Computed values

We ran r²SCAN+D3(BJ) on CsNaZnO2 (C2/c) and found that its formation enthalpy is -1.5 eV per atom.